Calculated properties

Crystal & Case & Method & Remark & Result \\
\hline
Cl-substituted β-Si$_{3}$N$_{4}$(10$\bar{1}$0) (3.0 N nm⁻² removed from the bare surface, 3 Cl added per N removed) & reaction N(surface) + 3 HCl(g) → 3 Cl(surface) + NH3(g), surface area of 1.32 nm² per cell & rev-vdW-DF2//r²SCAN+rVV10 & not checked against measurements; a rebuilt layer, which a real surface needn't reach; this coverage is unstable against its neighbours, or a lower structure was missed & cumulative average reaction energy up to this coverage, starting from zero -3.80 eV; avg. reaction energy, initial coverage 2.3 nm⁻², final coverage as stated -1.29 eV \\
hydroxylated β-Ga$_{2}$O$_{3}$(010) (starting terminal/bridging OH = 5.8/5.8 nm⁻²) with Cl substituting for OH at a coverage of 8.7 Cl nm⁻² & reaction OH(surface) + HCl(g) → Cl(surface) + H2O(g), surface area of 1.37 nm² per cell & RPBE//r²SCAN+rVV10 & not checked against measurements; a rebuilt layer, which a real surface needn't reach & cumulative average reaction energy up to this coverage, starting from zero -0.18 eV; avg. reaction energy, initial coverage 5.8 nm⁻², final coverage as stated 0.05 eV \\
initially bare α-quartz SiO2(0001), closed by siloxane bridges, after replacing 3.5 O per nm² by 2 Cl each & reaction O(surface) + 2 HCl(g) → 2 Cl(surface) + H2O(g), 1.44 nm² cell & RPA@PBEsol//r²SCAN+rVV10 & not checked against measurements; a rebuilt layer, which a real surface needn't reach & cumulative average reaction energy up to this coverage, starting from zero 0.26 eV \\
hydroxylated m-HfO$_{2}$(001) (7.6 bridging OH/nm²) after adsorption of 5.7 HCl/nm² & reaction HCl(g) → HCl(surface, split or whole), surface area of 1.05 nm² per cell & r²SCAN+rVV10 & not checked against measurements; a rebuilt layer, which a real surface needn't reach & cumulative average reaction energy up to this coverage, starting from zero -1.21 eV; avg. reaction energy, initial coverage 3.8 nm⁻², final coverage as stated -0.45 eV \\
Br-covered Cu(111) at a coverage of 6.1 Br atoms/nm², starting from the clean surface & reaction HBr(g) → Br(surface) + 1/2 H2(g), surface area of 0.66 nm² per cell & rev-vdW-DF2//r²SCAN+rVV10 & r2SCAN+rVV10 missed its lab check & cumulative average reaction energy up to this coverage, starting from zero -1.42 eV \\
initially bare InP(110), after adsorbing 5.4 F per nm² & reaction 1/2 F2(g) → F(surface), 1.47 nm² cell & HSE06//r²SCAN+rVV10 & r2SCAN+rVV10 missed its lab check on metals; a rebuilt layer, which a real surface needn't reach & cumulative average reaction energy up to this coverage, starting from zero -3.37 eV; avg. reaction energy, initial coverage 4.1 nm⁻², final coverage as stated -3.47 eV \\
I-covered Al(110) at a coverage of 8.9 I atoms/nm², starting from the clean surface & reaction HI(g) → I(surface) + 1/2 H2(g), surface area of 0.90 nm² per cell & rev-vdW-DF2//r²SCAN+rVV10 & r2SCAN+rVV10 missed its lab check; a rebuilt layer, which a real surface needn't reach & cumulative average reaction energy up to this coverage, starting from zero -1.40 eV \\
initially bare Ag(100), after adsorbing 0.8 Cl per nm² & reaction 1/2 Cl2(g) → Cl(surface), 1.33 nm² cell & r²SCAN+rVV10 & this method missed its lab check & cumulative average reaction energy up to this coverage, starting from zero -2.17 eV \\
rearranged F-containing amorphous Al$_{2}$O$_{3}$ after replacement of 3.6 O/nm² with 2 F each & reaction O(surface) + F2(g) → 2 F(surface) + 1/2 O2(g), surface area of 1.11 nm² per cell & RPBE//r²SCAN+rVV10 & not checked against measurements; a rebuilt layer, which a real surface needn't reach; one patch of a glass that a learned potential made & cumulative average reaction energy up to this coverage, starting from zero -4.22 eV \\
Si(111), with one H on each top Si atom, after adsorbing 1.7 HCl per nm² & reaction HCl(g) → HCl(surface, split or whole), 1.15 nm² cell & (RPA+rSE)@PBEsol//r²SCAN+rVV10 & r2SCAN+rVV10 missed its lab check on metals; a rebuilt layer, which a real surface needn't reach & cumulative average reaction energy up to this coverage, starting from zero -0.40 eV \\
initially bare Pt(111), after adsorbing 1.2 Cl per nm² & reaction HCl(g) → Cl(surface) + 1/2 H2(g), 0.80 nm² cell & r²SCAN+rVV10 & this method missed its lab check; r2SCAN+rVV10's magnetism here may be an artefact & cumulative average reaction energy up to this coverage, starting from zero -0.72 eV \\
initially bare Ge(100), with buckled dimers (p(2×2)), after adsorbing 6.3 F per nm² & reaction HF(g) → F(surface) + 1/2 H2(g), 1.28 nm² cell & RPBE//r²SCAN+rVV10 & r2SCAN+rVV10 missed its lab check on metals & cumulative average reaction energy up to this coverage, starting from zero -0.59 eV \\